Simulation summary

According to DFT (LDA), polar o-ZrO₂ co-doped on the cation sublattice with Al (6.25%) and Ta (6.25%) ((001) film, -2% biaxial strain, Zr₂₈Al₂Ta₂O₆₄ SQS cell, homogeneous polarization switching with polar and spacer layers interchanged) (remark: the same calculation in r2SCAN+rVV10 missed its lab check; real films switch at far lower fields) has an intrinsic Ec from the steepest slope of the path (forward) of 9.2 MV/cm and an ideal coercive field from the steepest point of the switching energy profile, backward of 8.7 MV/cm. According to ωB97X-D3(BJ), the first-order saddle point on the gas-phase protolysis pathway from Pt(NH₂)₃F₃ + NH₃ to Pt(NH₂)₄F₂ + HF (singlet pathway) has a breaking Pt–F bond length of 2.39 angstrom, a bond order (Mayer) of the Pt–F bond undergoing cleavage of 0.32, a breaking H–N bond length of 1.06 angstrom, a bond order (Mayer) of the H–N bond undergoing cleavage of 0.83, a distance between the Pt and N atoms of the bond being made of 2.04 angstrom and a BO_Mayer(Pt–N) of the forming bond of 0.73.